Relaxed structures from a DFT study of B substituting for Si at the coincidence interface of tetragonal MoSi2(110) with N-terminated wurtzite AlN(000-1)

They can include metastable forms and reference structures, such as a clean host or a free molecule. Learned potentials proposed many of the starting structures, and made any amorphous part.

A periodic cell (Al36BMo27N36Si53), relaxed in r2SCAN with the first 30 atoms held:
153
Lattice="9.0347 0 0 4.4959 7.8367 0 1.1527 0.6486 26.192" pbc="T T T"
N 10.333 1.207 21.511
N 4.281 1.218 21.628
N 7.326 1.229 21.636
N 5.795 3.817 21.647
N 8.833 3.816 21.558
N 11.825 3.796 21.621
N 13.349 6.432 21.631
N 7.306 6.453 21.562
N 10.301 6.428 21.676
Al 10.304 2.911 22.219
Al 7.253 8.177 22.232
Al 4.296 2.95 22.343
Al 7.338 2.995 22.297
Al 8.756 5.531 22.294
Al 5.85 5.563 22.297
Al 11.84 5.551 22.33
Al 10.307 8.196 22.339
Al 13.354 8.193 22.272
Si 12.154 7.495 24.739
Mo 9.971 0.997 24.803
Si 7.702 2.291 24.816
Si 9.954 3.616 24.793
Mo 7.682 4.904 24.838
Si 5.426 6.222 24.814
Si 9.951 6.218 24.806
Si 7.698 7.517 24.796
Si 3.211 2.314 24.908
Si 5.39 3.575 24.898
Mo 12.213 4.898 24.947
Mo 5.437 1.001 24.951
Si 12.194 7.525 0.831
Si 0.885 0.974 0.889
Si 5.412 0.977 0.893
Mo 7.673 2.291 0.895
Si 5.423 3.602 0.891
Si 9.933 3.603 0.888
Si 3.139 4.9 0.889
Si 7.653 4.895 0.853
Mo 5.405 6.209 0.894
Mo 9.925 6.212 0.921
Si 7.668 7.516 0.891
Mo 3.152 2.288 0.961
Si 11.039 6.845 3.149
Mo 4.293 0.322 3.188
Mo 8.808 0.319 3.162
Si 2.037 1.63 3.169
Si 6.561 1.632 3.162
Si 4.28 2.929 3.174
Si 8.786 2.926 3.157
Mo 6.543 4.241 3.167
Mo 11.057 4.239 3.18
Si 4.292 5.556 3.153
Si 8.807 5.552 3.15
Si 6.523 6.843 3.162
Si 0.89 0.957 5.422
Si 5.41 0.952 5.442
Mo 3.162 2.277 5.444
Mo 7.677 2.263 5.431
Si 5.433 3.583 5.434
Si 9.934 3.577 5.418
Si 3.142 4.876 5.41
Si 7.655 4.871 5.432
Mo 5.404 6.193 5.429
Mo 9.924 6.18 5.438
Si 7.679 7.499 5.444
Si 12.186 7.499 5.426
Mo 4.297 0.293 7.73
Mo 8.807 0.3 7.675
Si 2.055 1.592 7.67
Si 6.566 1.61 7.723
Si 4.31 2.886 7.71
Si 8.814 2.939 7.734
Mo 6.541 4.22 7.669
Mo 11.035 4.199 7.712
Si 4.292 5.521 7.683
Si 8.78 5.538 7.703
Si 6.527 6.831 7.72
Si 11.035 6.823 7.688
B 9.924 3.558 9.638
Si 3.157 4.709 9.82
Si 0.926 1.012 9.872
Mo 7.737 2.322 9.897
Mo 5.378 6.141 9.894
Si 12.147 7.499 9.896
Mo 3.206 2.21 9.955
Si 5.481 3.554 10.032
Si 7.66 4.873 9.994
Mo 9.9 6.121 9.963
Si 7.681 7.41 10.072
Si 5.427 1.003 10.157
Mo 10.273 2.909 11.818
Mo 11.858 5.776 11.95
Mo 8.829 0.384 12.038
Si 2.322 0.613 12.168
Si 3.757 3.437 12.185
Si 10.776 8.074 12.239
Si 7.825 2.656 12.308
Si 9.376 5.201 12.264
Si 5.297 5.887 12.29
N 2.82 0.398 13.909
N 4.271 3.019 13.898
N 8.835 5.588 13.948
N 5.802 0.384 13.981
N 7.308 2.991 13.982
N 5.811 5.605 13.964
N 10.329 2.992 14.107
N 8.841 0.381 14.193
N 11.825 5.619 14.15
Al 4.302 1.282 14.567
Al 5.789 3.857 14.584
Al 7.332 6.484 14.562
Al 7.327 1.236 14.69
Al 1.303 1.273 14.681
Al 8.839 3.849 14.678
Al 2.764 3.885 14.684
Al 4.277 6.483 14.72
Al 10.328 6.479 14.678
N 4.313 1.252 16.47
N 5.802 3.851 16.476
N 8.801 3.86 16.549
N 7.311 6.464 16.462
N 1.311 1.237 16.564
N 7.299 1.248 16.562
N 2.805 3.858 16.567
N 4.303 6.454 16.591
N 10.305 6.479 16.558
Al 4.305 2.98 17.18
Al 7.296 2.986 17.193
Al 10.329 2.984 17.176
Al 5.812 5.586 17.175
Al 8.806 5.602 17.187
Al 11.819 5.596 17.216
Al 7.316 8.202 17.152
Al 10.294 8.213 17.209
Al 13.32 8.204 17.186
N 10.326 2.974 19.049
N 7.315 8.187 19.029
N 4.307 2.964 19.067
N 7.299 2.97 19.074
N 5.805 5.568 19.063
N 8.814 5.586 19.063
N 11.815 5.583 19.107
N 10.303 8.192 19.099
N 13.307 8.188 19.068
Al 1.299 1.222 19.647
Al 4.3 1.228 19.738
Al 7.318 1.229 19.744
Al 2.794 3.831 19.728
Al 5.8 3.835 19.745
Al 8.819 3.838 19.691
Al 4.299 6.449 19.736
Al 7.307 6.454 19.697
Al 10.308 6.449 19.772

A periodic cell (Al36BMo27N36Si53), relaxed in r2SCAN with the first 30 atoms held:
153
Lattice="9.0347 0 0 4.4959 7.8367 0 1.1527 0.6486 26.192" pbc="T T T"
N 10.333 1.207 21.511
N 4.281 1.218 21.628
N 7.326 1.229 21.636
N 5.795 3.817 21.647
N 8.833 3.816 21.558
N 11.825 3.796 21.621
N 13.349 6.432 21.631
N 7.306 6.453 21.562
N 10.301 6.428 21.676
Al 10.304 2.911 22.219
Al 7.253 8.177 22.232
Al 4.296 2.95 22.343
Al 7.338 2.995 22.297
Al 8.756 5.531 22.294
Al 5.85 5.563 22.297
Al 11.84 5.551 22.33
Al 10.307 8.196 22.339
Al 13.354 8.193 22.272
Si 12.154 7.495 24.739
Mo 9.971 0.997 24.803
Si 7.702 2.291 24.816
Si 9.954 3.616 24.793
Mo 7.682 4.904 24.838
Si 5.426 6.222 24.814
Si 9.951 6.218 24.806
Si 7.698 7.517 24.796
Si 3.211 2.314 24.908
Si 5.39 3.575 24.898
Mo 12.213 4.898 24.947
Mo 5.437 1.001 24.951
Si 12.193 7.544 0.833
Si 0.883 0.994 0.889
Si 5.409 0.997 0.892
Mo 7.672 2.311 0.895
Si 5.42 3.623 0.892
Si 9.932 3.623 0.89
Si 3.138 4.919 0.888
Si 7.651 4.914 0.853
Mo 5.404 6.229 0.895
Mo 9.925 6.231 0.922
Si 7.666 7.535 0.894
Mo 3.151 2.307 0.962
Si 11.036 6.884 3.149
Mo 4.289 0.36 3.19
Mo 8.804 0.358 3.164
Si 2.034 1.669 3.172
Si 6.556 1.671 3.16
Si 4.276 2.968 3.176
Si 8.784 2.965 3.159
Mo 6.539 4.279 3.169
Mo 11.055 4.278 3.182
Si 4.288 5.594 3.155
Si 8.803 5.591 3.151
Si 6.518 6.881 3.167
Si 0.889 1.014 5.429
Si 5.401 1.015 5.445
Mo 3.155 2.334 5.445
Mo 7.673 2.322 5.431
Si 5.425 3.645 5.439
Si 9.935 3.64 5.414
Si 3.142 4.938 5.42
Si 7.647 4.933 5.434
Mo 9.916 6.238 5.442
Mo 5.4 6.251 5.431
Si 7.669 7.561 5.446
Si 12.185 7.556 5.423
Mo 4.284 0.382 7.735
Mo 8.806 0.379 7.675
Si 2.042 1.689 7.691
Si 6.551 1.683 7.729
Si 4.3 2.974 7.713
Si 8.785 2.993 7.689
Mo 6.539 4.293 7.672
Mo 11.079 4.311 7.717
Si 4.262 5.573 7.737
Si 8.771 5.625 7.708
Si 6.511 6.904 7.718
Si 11.024 6.92 7.67
B 3.148 4.947 9.656
Si 9.919 3.805 9.825
Si 0.925 1.017 9.896
Mo 7.703 2.376 9.908
Mo 5.344 6.197 9.886
Si 12.147 7.512 9.873
Mo 3.178 2.367 9.974
Si 5.416 3.642 10.01
Si 7.601 4.961 10.033
Mo 9.877 6.297 9.955
Si 5.406 1.101 10.106
Si 7.656 7.505 10.111
Mo 11.847 5.641 11.828
Mo 10.274 2.747 11.945
Mo 13.294 8.127 12.041
Si 2.313 0.431 12.199
Si 3.785 3.372 12.217
Si 9.377 5.092 12.216
Si 10.769 7.921 12.199
Si 7.802 2.599 12.316
Si 5.279 5.825 12.279
N 4.276 2.941 13.911
N 8.836 5.5 13.925
N 7.302 8.134 13.938
N 10.281 8.125 13.944
N 7.297 2.908 13.994
N 5.8 5.523 13.953
N 10.334 2.89 14.145
N 11.819 5.526 14.11
N 13.316 8.128 14.194
Al 4.296 1.192 14.561
Al 5.787 3.784 14.594
Al 7.333 6.384 14.566
Al 7.304 1.149 14.678
Al 1.288 1.169 14.701
Al 2.763 3.808 14.692
Al 8.837 3.769 14.671
Al 4.259 6.394 14.711
Al 10.326 6.387 14.654
N 4.309 1.193 16.465
N 5.798 3.795 16.482
N 8.798 3.802 16.545
N 7.307 6.399 16.464
N 10.303 6.419 16.542
N 1.301 1.17 16.578
N 7.289 1.188 16.554
N 2.801 3.799 16.572
N 4.295 6.391 16.586
Al 4.301 2.923 17.181
Al 7.293 2.928 17.189
Al 10.324 2.925 17.175
Al 5.806 5.53 17.178
Al 8.805 5.544 17.183
Al 11.812 5.539 17.216
Al 7.313 8.142 17.152
Al 13.308 8.144 17.186
Al 10.288 8.153 17.203
N 10.323 2.943 19.048
N 7.314 8.155 19.029
N 4.305 2.932 19.068
N 7.297 2.938 19.071
N 5.802 5.538 19.066
N 8.812 5.554 19.06
N 11.811 5.551 19.107
N 10.3 8.159 19.095
N 13.302 8.155 19.068
Al 1.295 1.192 19.645
Al 4.298 1.199 19.738
Al 7.314 1.2 19.744
Al 2.792 3.801 19.727
Al 5.798 3.806 19.745
Al 8.817 3.809 19.69
Al 4.296 6.42 19.738
Al 7.306 6.425 19.696
Al 10.305 6.42 19.772

A periodic cell (Al36BMo27N36Si53), relaxed in r2SCAN with the first 30 atoms held:
153
Lattice="9.0347 0 0 4.4959 7.8367 0 1.1527 0.6486 26.192" pbc="T T T"
N 10.333 1.207 21.511
N 4.281 1.218 21.628
N 7.326 1.229 21.636
N 5.795 3.817 21.647
N 8.833 3.816 21.558
N 11.825 3.796 21.621
N 13.349 6.432 21.631
N 7.306 6.453 21.562
N 10.301 6.428 21.676
Al 10.304 2.911 22.219
Al 7.253 8.177 22.232
Al 4.296 2.95 22.343
Al 7.338 2.995 22.297
Al 8.756 5.531 22.294
Al 5.85 5.563 22.297
Al 11.84 5.551 22.33
Al 10.307 8.196 22.339
Al 13.354 8.193 22.272
Si 12.154 7.495 24.739
Mo 9.971 0.997 24.803
Si 7.702 2.291 24.816
Si 9.954 3.616 24.793
Mo 7.682 4.904 24.838
Si 5.426 6.222 24.814
Si 9.951 6.218 24.806
Si 7.698 7.517 24.796
Si 3.211 2.314 24.908
Si 5.39 3.575 24.898
Mo 12.213 4.898 24.947
Mo 5.437 1.001 24.951
Si 7.649 4.908 0.848
Si 12.19 7.538 0.826
Si 0.881 0.989 0.883
Si 5.408 0.991 0.887
Mo 7.67 2.304 0.889
Si 5.417 3.616 0.887
Si 9.929 3.617 0.884
Si 3.135 4.914 0.883
Mo 5.401 6.222 0.888
Mo 9.922 6.225 0.916
Si 7.663 7.529 0.887
Mo 3.148 2.301 0.956
Si 6.549 1.658 3.147
Si 8.779 2.954 3.145
Si 4.282 5.581 3.143
Si 8.797 5.577 3.144
Si 6.515 6.868 3.147
Si 11.03 6.872 3.139
Mo 4.283 0.349 3.175
Mo 8.799 0.346 3.153
Si 2.029 1.658 3.164
Si 4.27 2.955 3.167
Mo 6.534 4.266 3.159
Mo 11.05 4.265 3.17
Si 0.883 0.995 5.411
Si 5.395 0.998 5.429
Mo 3.151 2.314 5.44
Mo 7.665 2.298 5.409
Si 5.413 3.622 5.418
Si 9.926 3.62 5.4
Si 3.133 4.919 5.405
Si 7.641 4.911 5.435
Mo 5.394 6.235 5.409
Mo 9.908 6.226 5.423
Si 7.662 7.539 5.407
Si 12.177 7.538 5.404
Mo 8.795 0.349 7.648
Mo 6.543 4.279 7.622
Mo 4.273 0.356 7.709
Si 2.036 1.659 7.686
Si 6.546 1.698 7.682
Si 8.771 2.961 7.66
Mo 11.038 4.273 7.673
Si 4.311 5.569 7.669
Si 8.756 5.585 7.699
Si 6.514 6.875 7.693
Si 11.032 6.874 7.653
Si 4.289 2.961 7.762
Si 3.369 4.688 9.736
Si 5.465 0.982 9.798
Si 9.829 3.733 9.788
Si 0.868 0.973 9.881
Mo 7.721 2.272 9.88
Mo 9.87 6.247 9.94
Mo 5.382 6.268 9.9
Si 12.128 7.493 9.884
Si 7.494 4.864 9.994
Si 7.693 7.425 10.048
Mo 3.116 2.217 10.059
B 5.588 2.189 11.358
Mo 10.218 2.709 11.928
Mo 11.929 5.737 11.908
Mo 8.773 0.31 12.068
Si 2.285 0.427 12.185
Si 4.145 3.39 12.205
Si 9.418 5.107 12.201
Si 6.224 0.359 12.265
Si 7.621 2.568 12.301
Si 5.392 5.842 12.293
N 8.87 5.525 13.92
N 7.323 8.16 13.922
N 7.3 2.936 14.018
N 4.278 2.989 13.98
N 5.837 5.556 13.993
N 10.302 8.165 14.021
N 10.348 2.908 14.098
N 11.837 5.554 14.105
N 13.325 8.155 14.219
Al 4.303 1.231 14.59
Al 5.804 3.817 14.646
Al 7.372 6.414 14.578
Al 1.305 1.19 14.694
Al 7.327 1.183 14.727
Al 2.768 3.836 14.691
Al 8.852 3.79 14.651
Al 4.284 6.418 14.718
Al 10.346 6.417 14.669
N 4.316 1.214 16.488
N 5.811 3.817 16.518
N 8.811 3.817 16.534
N 7.326 6.421 16.474
N 1.318 1.191 16.574
N 7.305 1.21 16.588
N 2.804 3.82 16.571
N 4.308 6.408 16.593
N 10.319 6.437 16.552
Al 4.305 2.944 17.192
Al 10.332 2.943 17.178
Al 7.31 2.951 17.207
Al 5.821 5.554 17.19
Al 8.821 5.558 17.185
Al 11.825 5.556 17.225
Al 7.324 8.161 17.164
Al 10.298 8.172 17.216
Al 13.325 8.16 17.194
N 10.328 2.952 19.049
N 7.319 8.165 19.036
N 4.309 2.944 19.075
N 7.306 2.95 19.083
N 5.81 5.55 19.073
N 8.82 5.563 19.062
N 11.819 5.561 19.112
N 10.305 8.169 19.103
N 13.311 8.164 19.073
Al 1.301 1.202 19.65
Al 4.303 1.209 19.742
Al 7.322 1.209 19.746
Al 2.796 3.811 19.732
Al 5.804 3.817 19.748
Al 8.825 3.819 19.695
Al 4.302 6.43 19.742
Al 7.314 6.434 19.7
Al 10.311 6.429 19.775

A periodic cell (Al36BMo27N36Si53), relaxed in r2SCAN with the first 30 atoms held:
153
Lattice="9.0347 0 0 4.4959 7.8367 0 1.1527 0.6486 26.192" pbc="T T T"
N 10.333 1.207 21.511
N 4.281 1.218 21.628
N 7.326 1.229 21.636
N 5.795 3.817 21.647
N 8.833 3.816 21.558
N 11.825 3.796 21.621
N 13.349 6.432 21.631
N 7.306 6.453 21.562
N 10.301 6.428 21.676
Al 10.304 2.911 22.219
Al 7.253 8.177 22.232
Al 4.296 2.95 22.343
Al 7.338 2.995 22.297
Al 8.756 5.531 22.294
Al 5.85 5.563 22.297
Al 11.84 5.551 22.33
Al 10.307 8.196 22.339
Al 13.354 8.193 22.272
Si 12.154 7.495 24.739
Mo 9.971 0.997 24.803
Si 7.702 2.291 24.816
Si 9.954 3.616 24.793
Mo 7.682 4.904 24.838
Si 5.426 6.222 24.814
Si 9.951 6.218 24.806
Si 7.698 7.517 24.796
Si 3.211 2.314 24.908
Si 5.39 3.575 24.898
Mo 12.213 4.898 24.947
Mo 5.437 1.001 24.951
Si 12.194 7.53 0.834
Si 0.884 0.979 0.891
Si 5.411 0.982 0.894
Mo 7.673 2.296 0.899
Si 5.423 3.608 0.895
Si 9.933 3.609 0.89
Si 3.14 4.905 0.89
Si 7.652 4.9 0.856
Mo 5.405 6.214 0.898
Mo 9.926 6.217 0.927
Si 7.668 7.521 0.894
Mo 3.153 2.293 0.966
Mo 4.292 0.332 3.197
Mo 8.807 0.33 3.171
Si 2.038 1.641 3.175
Si 6.559 1.642 3.162
Si 4.28 2.939 3.181
Si 8.786 2.937 3.16
Mo 11.059 4.25 3.188
Mo 6.543 4.251 3.178
Si 4.293 5.566 3.159
Si 8.806 5.563 3.157
Si 6.523 6.853 3.169
Si 11.039 6.856 3.154
Si 0.894 0.97 5.429
Si 5.404 0.97 5.448
Mo 7.675 2.277 5.441
Si 5.431 3.601 5.448
Si 9.938 3.598 5.415
Si 3.148 4.895 5.42
Si 7.651 4.891 5.449
Mo 5.407 6.212 5.444
Si 12.188 7.516 5.429
Mo 3.16 2.291 5.456
Mo 9.923 6.197 5.451
Si 7.677 7.515 5.457
Mo 4.292 0.317 7.741
Mo 8.814 0.315 7.699
Si 2.048 1.621 7.691
Si 6.555 1.627 7.732
Si 4.31 2.911 7.732
Si 8.783 2.93 7.674
Mo 6.541 4.245 7.699
Mo 11.063 4.242 7.695
Si 4.313 5.553 7.707
Si 8.777 5.57 7.726
Si 11.037 6.853 7.688
Si 6.519 6.844 7.76
Si 9.839 3.727 9.797
Si 3.24 4.749 9.814
Si 0.929 0.968 9.911
Mo 7.71 2.32 9.907
Si 12.151 7.514 9.909
Mo 3.184 2.218 9.968
Mo 5.376 6.153 10.012
Mo 9.9 6.242 9.986
Si 5.414 1.038 10.117
Si 5.468 3.567 10.131
Si 7.596 4.917 10.071
Si 7.686 7.423 10.106
Mo 10.277 2.737 11.949
Mo 11.936 5.762 11.963
Mo 13.305 8.131 12.087
Si 2.303 0.384 12.201
Si 3.738 3.396 12.189
Si 9.447 5.112 12.242
Si 10.757 8.028 12.226
Si 7.799 2.629 12.316
B 5.38 6.232 12.498
N 5.785 5.659 13.835
N 4.275 2.994 13.892
N 8.854 5.54 13.926
N 7.315 8.178 13.935
N 5.787 0.35 13.968
N 7.292 2.981 13.978
N 10.343 2.936 14.144
N 11.835 5.585 14.14
N 8.811 0.377 14.228
Al 5.774 3.897 14.509
Al 7.34 6.429 14.548
Al 4.296 1.255 14.563
Al 1.302 1.218 14.709
Al 7.293 1.227 14.699
Al 8.842 3.812 14.674
Al 2.774 3.856 14.69
Al 10.331 6.444 14.67
Al 4.278 6.47 14.701
N 5.797 3.856 16.43
N 4.309 1.236 16.466
N 8.802 3.839 16.544
N 7.31 6.436 16.451
N 1.308 1.211 16.583
N 7.284 1.238 16.567
N 2.802 3.841 16.569
N 4.298 6.439 16.581
N 10.303 6.461 16.551
Al 4.31 2.971 17.163
Al 7.283 2.982 17.178
Al 10.328 2.964 17.178
Al 5.806 5.574 17.168
Al 8.806 5.581 17.182
Al 11.818 5.581 17.214
Al 7.317 8.178 17.151
Al 10.286 8.195 17.209
Al 13.308 8.188 17.186
N 7.316 8.176 19.028
N 4.309 2.957 19.057
N 7.294 2.965 19.064
N 10.325 2.965 19.05
N 5.803 5.561 19.058
N 8.813 5.576 19.059
N 11.813 5.574 19.106
N 10.3 8.182 19.098
N 13.302 8.179 19.068
Al 1.297 1.212 19.645
Al 4.299 1.222 19.736
Al 7.315 1.224 19.741
Al 2.795 3.822 19.725
Al 5.798 3.829 19.744
Al 8.817 3.829 19.689
Al 4.297 6.442 19.735
Al 7.307 6.444 19.695
Al 10.307 6.44 19.772

A periodic cell (Al36BMo27N36Si53), relaxed in r2SCAN with the first 30 atoms held:
153
Lattice="9.0347 0 0 4.4959 7.8367 0 1.1527 0.6486 26.192" pbc="T T T"
N 10.333 1.207 21.511
N 4.281 1.218 21.628
N 7.326 1.229 21.636
N 5.795 3.817 21.647
N 8.833 3.816 21.558
N 11.825 3.796 21.621
N 13.349 6.432 21.631
N 7.306 6.453 21.562
N 10.301 6.428 21.676
Al 10.304 2.911 22.219
Al 7.253 8.177 22.232
Al 4.296 2.95 22.343
Al 7.338 2.995 22.297
Al 8.756 5.531 22.294
Al 5.85 5.563 22.297
Al 11.84 5.551 22.33
Al 10.307 8.196 22.339
Al 13.354 8.193 22.272
Si 12.154 7.495 24.739
Mo 9.971 0.997 24.803
Si 7.702 2.291 24.816
Si 9.954 3.616 24.793
Mo 7.682 4.904 24.838
Si 5.426 6.222 24.814
Si 9.951 6.218 24.806
Si 7.698 7.517 24.796
Si 3.211 2.314 24.908
Si 5.39 3.575 24.898
Mo 12.213 4.898 24.947
Mo 5.437 1.001 24.951
Si 7.652 4.921 0.848
Si 12.195 7.552 0.828
Si 0.883 1.001 0.884
Si 5.411 1.004 0.887
Mo 7.673 2.317 0.895
Si 5.423 3.63 0.887
Si 9.932 3.63 0.884
Si 3.139 4.926 0.881
Mo 5.406 6.236 0.893
Mo 9.928 6.238 0.922
Si 7.669 7.542 0.888
Mo 3.153 2.314 0.962
Si 8.783 2.976 3.147
Si 4.294 5.609 3.142
Si 8.806 5.606 3.145
Si 6.525 6.897 3.149
Si 11.037 6.899 3.141
Mo 4.293 0.374 3.187
Mo 8.808 0.372 3.163
Si 2.038 1.683 3.167
Si 6.559 1.684 3.154
Si 4.277 2.979 3.169
Mo 6.542 4.293 3.167
Mo 11.057 4.291 3.177
Si 0.894 1.037 5.423
Si 5.402 1.033 5.446
Mo 7.674 2.339 5.431
Mo 3.161 2.351 5.446
Si 5.432 3.658 5.423
Si 9.931 3.655 5.393
Si 3.141 4.955 5.389
Si 7.655 4.951 5.42
Mo 5.413 6.276 5.422
Mo 9.92 6.264 5.441
Si 7.679 7.585 5.437
Si 12.187 7.583 5.409
Si 4.318 5.641 7.609
Mo 8.822 0.409 7.687
Si 2.062 1.719 7.718
Si 6.557 1.704 7.733
Si 4.295 2.994 7.712
Si 8.787 3.013 7.673
Mo 6.544 4.315 7.672
Mo 11.046 4.314 7.653
Si 8.779 5.655 7.708
Si 6.532 6.939 7.713
Si 11.031 6.937 7.674
Mo 4.293 0.418 7.757
Si 3.218 4.924 9.634
Si 9.872 3.82 9.845
Si 0.93 1.022 9.918
Mo 7.716 2.412 9.918
Mo 5.358 6.227 9.884
Si 12.149 7.58 9.895
Si 5.49 3.655 9.983
Si 7.603 4.993 10.002
Mo 9.872 6.318 9.971
Si 5.407 1.106 10.13
Mo 3.16 2.434 10.089
Si 7.68 7.536 10.172
Mo 10.273 2.726 11.966
Mo 11.933 5.355 11.971
Mo 13.274 8.118 12.036
Si 2.284 0.4 12.224
Si 10.808 7.698 12.225
Si 7.801 2.589 12.321
Si 9.439 5.109 12.252
Si 5.273 5.855 12.316
B 3.675 3.383 12.538
N 4.223 2.917 13.842
N 8.836 5.476 13.948
N 10.269 8.066 13.937
N 7.265 2.881 13.99
N 5.807 5.513 13.974
N 7.274 8.108 13.955
N 10.297 2.852 14.16
N 11.828 5.475 14.2
N 13.29 8.096 14.207
Al 4.283 1.16 14.526
Al 5.747 3.765 14.568
Al 7.335 6.362 14.588
Al 1.258 1.133 14.717
Al 7.279 1.117 14.674
Al 8.806 3.741 14.68
Al 2.734 3.757 14.718
Al 10.321 6.35 14.695
Al 4.263 6.369 14.742
N 4.301 1.175 16.443
N 5.777 3.774 16.465
N 7.302 6.38 16.48
N 1.287 1.147 16.59
N 7.275 1.168 16.553
N 2.785 3.763 16.59
N 8.782 3.782 16.552
N 4.288 6.372 16.609
N 10.295 6.395 16.568
Al 4.292 2.897 17.183
Al 7.273 2.909 17.185
Al 10.304 2.9 17.187
Al 5.799 5.507 17.183
Al 8.795 5.522 17.198
Al 11.807 5.511 17.226
Al 7.306 8.127 17.152
Al 10.275 8.137 17.206
Al 13.293 8.125 17.197
N 7.31 8.146 19.029
N 4.301 2.919 19.068
N 7.288 2.927 19.068
N 10.314 2.93 19.055
N 5.798 5.525 19.069
N 8.806 5.542 19.069
N 11.807 5.537 19.113
N 10.292 8.149 19.096
N 13.293 8.144 19.075
Al 1.289 1.18 19.648
Al 4.293 1.188 19.741
Al 7.307 1.191 19.746
Al 2.786 3.788 19.729
Al 5.792 3.795 19.748
Al 8.808 3.797 19.693
Al 4.291 6.408 19.739
Al 7.301 6.416 19.698
Al 10.301 6.409 19.774

A periodic cell (Al36BMo27N36Si53), relaxed in r2SCAN with the first 30 atoms held:
153
Lattice="9.0347 0 0 4.4959 7.8367 0 1.1527 0.6486 26.192" pbc="T T T"
N 10.333 1.207 21.511
N 4.281 1.218 21.628
N 7.326 1.229 21.636
N 5.795 3.817 21.647
N 8.833 3.816 21.558
N 11.825 3.796 21.621
N 13.349 6.432 21.631
N 7.306 6.453 21.562
N 10.301 6.428 21.676
Al 10.304 2.911 22.219
Al 7.253 8.177 22.232
Al 4.296 2.95 22.343
Al 7.338 2.995 22.297
Al 8.756 5.531 22.294
Al 5.85 5.563 22.297
Al 11.84 5.551 22.33
Al 10.307 8.196 22.339
Al 13.354 8.193 22.272
Si 12.154 7.495 24.739
Mo 9.971 0.997 24.803
Si 7.702 2.291 24.816
Si 9.954 3.616 24.793
Mo 7.682 4.904 24.838
Si 5.426 6.222 24.814
Si 9.951 6.218 24.806
Si 7.698 7.517 24.796
Si 3.211 2.314 24.908
Si 5.39 3.575 24.898
Mo 12.213 4.898 24.947
Mo 5.437 1.001 24.951
Si 7.65 4.891 0.848
Si 12.192 7.521 0.826
Si 0.881 0.97 0.884
Si 5.409 0.972 0.888
Mo 7.67 2.287 0.893
Si 5.421 3.599 0.886
Si 9.931 3.599 0.881
Si 3.138 4.897 0.883
Mo 5.403 6.205 0.893
Mo 9.923 6.207 0.921
Si 7.666 7.512 0.886
Mo 3.149 2.284 0.96
Si 6.553 1.623 3.144
Si 8.779 2.917 3.144
Si 8.804 5.547 3.144
Si 4.29 5.55 3.143
Si 11.034 6.838 3.143
Mo 4.287 0.314 3.186
Mo 8.801 0.311 3.162
Si 2.034 1.621 3.162
Si 4.274 2.92 3.167
Mo 6.539 4.233 3.166
Mo 11.054 4.231 3.175
Si 6.519 6.836 3.155
Si 0.884 0.94 5.409
Si 5.398 0.938 5.434
Mo 7.662 2.248 5.421
Mo 3.155 2.261 5.443
Si 5.423 3.574 5.42
Si 9.932 3.57 5.388
Si 3.143 4.87 5.39
Si 7.646 4.867 5.418
Mo 5.401 6.185 5.428
Mo 9.916 6.172 5.439
Si 7.675 7.49 5.445
Si 12.178 7.486 5.421
Si 8.756 2.884 7.611
Mo 4.285 0.272 7.749
Mo 8.79 0.282 7.685
Si 2.043 1.587 7.673
Si 6.543 1.587 7.717
Si 4.299 2.869 7.706
Mo 6.533 4.21 7.669
Mo 11.064 4.208 7.651
Si 4.287 5.513 7.668
Si 8.783 5.531 7.702
Si 6.517 6.822 7.724
Si 11.012 6.806 7.719
Si 9.855 3.601 9.638
Si 3.199 4.708 9.833
Si 0.924 0.944 9.895
Mo 7.717 2.302 9.899
Mo 5.359 6.116 9.905
Si 12.141 7.508 9.918
Mo 3.208 2.205 9.969
Si 5.475 3.534 10.004
Si 7.587 4.873 9.964
Mo 9.92 6.093 10.065
Si 7.674 7.418 10.1
Si 5.4 0.987 10.21
Mo 8.849 0.389 12.034
Mo 10.198 3.178 11.976
Mo 11.828 5.792 11.964
Si 2.291 0.816 12.188
Si 3.69 3.417 12.22
Si 7.839 2.647 12.348
Si 5.264 5.859 12.291
Si 10.798 8.103 12.262
B 9.491 5.147 12.608
N 2.831 0.444 13.897
N 4.269 3.04 13.918
N 8.895 5.602 13.892
N 5.82 0.403 13.999
N 7.298 2.998 14.009
N 5.828 5.62 13.954
N 8.863 0.404 14.206
N 10.331 3.032 14.197
N 11.852 5.652 14.163
Al 7.366 6.509 14.506
Al 4.317 1.303 14.58
Al 5.789 3.875 14.596
Al 7.344 1.247 14.713
Al 1.315 1.293 14.707
Al 2.781 3.921 14.72
Al 8.822 3.877 14.681
Al 4.305 6.511 14.731
Al 10.354 6.506 14.69
N 7.331 6.48 16.425
N 4.326 1.268 16.48
N 5.807 3.866 16.484
N 1.323 1.252 16.583
N 7.311 1.26 16.579
N 2.818 3.879 16.591
N 8.798 3.881 16.558
N 4.319 6.471 16.599
N 10.317 6.492 16.564
Al 7.329 8.211 17.149
Al 4.314 2.994 17.193
Al 7.301 3.001 17.202
Al 10.333 3.005 17.179
Al 5.831 5.603 17.169
Al 8.812 5.619 17.187
Al 11.834 5.615 17.23
Al 10.304 8.226 17.218
Al 13.332 8.219 17.2
N 7.322 8.192 19.027
N 4.313 2.972 19.076
N 7.303 2.978 19.079
N 10.33 2.984 19.051
N 5.815 5.577 19.059
N 8.819 5.596 19.063
N 11.822 5.593 19.115
N 10.308 8.199 19.104
N 13.313 8.196 19.076
Al 1.305 1.231 19.647
Al 4.305 1.234 19.741
Al 7.323 1.237 19.748
Al 2.798 3.839 19.731
Al 5.805 3.844 19.748
Al 8.823 3.847 19.692
Al 4.308 6.457 19.739
Al 7.313 6.462 19.699
Al 10.313 6.457 19.776
